Calculated properties

According to HSE06+D3, CCl4 (Fdd2) has a volume of 29.4 Å³ per atom.
At the r²SCAN level, TaNbW6 (P4/mmm) (+1% biaxial strain in the (001) plane) shows a volume of 16.6 Å³ per atom.
According to PET-OMat-S (machine-learned potential), tetragonal Ti4CoCu intermetallic (P4/mmm) has a volume of 14.9 Å³ per atom.
According to AM05, Ba2Pt3HgSn4 (P-4m2) has a volume of 24.5 Å³ per atom.
According to HSE, orthorhombic lead cadmium telluride (Pb4CdTe5) (Immm) has a volume of 33.3 Å³ per atom.
According to r²SCAN, rhombohedral tantalum niobium tungsten carbide (TaNb2WC4) (R3m) (R3m ordered phase, 20% dissimilar pairs) has a volume of 11.0 Å³ per atom.
At the GGA-PBEsol level, tetragonal molybdenum chromium silicide (Mo4CrSi3) (I4/mcm) ((100)-plane biaxial strain: -1%) shows a volume of 13.4 Å³ per atom.
At the PET-OMAD-S (machine-learned potential) level, trigonal Pt2In3 intermetallic (P-3m1) shows a volume of 19.8 Å³ per atom.
At the GGA-PBEsol level, Co6PtGe4 (P3m1) shows a volume of 12.8 Å³ per atom.
At the GGA-PBEsol level, tetragonal lanthanum tantalum germanide (LaTa2Ge2) (I4/mmm) ((100)-plane biaxial strain: -0.75%) shows a volume of 20.1 Å³ per atom.
At the PET-OMAD-S (machine-learned potential) level, hexagonal In3BN4 (P-6m2) shows a volume of 13.5 Å³ per atom.
According to GGA-PBE, RbPrMnS4 (P21/c) has a volume of 27.3 Å³ per atom.
At the SG4 level, Hf3Ge2 (P4/mbm) shows a volume of 18.3 Å³ per atom.
According to PET-MAD-S 1.6+D3(BJ) (machine-learned potential), trigonal silver lithium iridium hydride (AgLi2IrH6) (P-3m1) ((0001)-plane biaxial strain: +1%) has a volume of 10.2 Å³ per atom.
According to vdW-DF3-opt1, ScBi2Se4 (R-3m) has a volume of 25.9 Å³ per atom.
According to r²SCAN, tetragonal zinc actinium oxide (ZnAc2O4) (I4/mmm) has a volume of 14.9 Å³ per atom.